r2SCAN gives an O atom (bonded to 1 Ga and 3 Zn; 2.59 Å from the defect) at an O vacancy (charge +2; the missing O was bonded to 2 Ga and 1 Zn; nearest metals Ga at 1.6 Å, Zn at 1.9 Å, Zn at 2.5 Å, Ga at 2.8 Å and Zn at 3.1 Å) in amorphous InGaZnO4 (remark: not checked against measurements; a learned potential made the glass; includes a lasting rearrangement of the glass; without the cell's charged background, about 0.2 eV higher per unit of positive charge; with the core hole its sign may differ) an initial-state O 1s binding-energy shift (relative to its element's mean in the defect-free film) of 0.58 eV and an initial-state O 1s binding-energy shift (relative to the same atom without the defect) of 0.15 eV.